First-principles data

(111) face of silicon whose topmost atoms each carry a single hydrogen atom, surface Si atom (bonded to H and 3 Si, and to Mo of the adsorbate; level with the adsorbate-free surface's top heavy atom) beside reacted MoO2Cl2 (split into Cl2MoO (on H and Si) and O (on Si)), coverage = 0.87/nm2 by r2SCAN ΔSCF on r2SCAN+rVV10 geometries (remark: its lab check passed, but had no case like this; other products may be lower) -> Si 2p3/2 BE (vs. E_vac of the adsorbate-free surface, one-point calibration to experiment) 104.09 eV, binding energy offset of the silicon 2p3/2 photoemission peak from the substrate's own peak 0.10 eV, initial-state contribution to the substrate-referenced silicon 2p3/2 binding-energy shift -0.01 eV, relaxation contribution to the Si 2p3/2 chemical shift with respect to the substrate peak 0.11 eV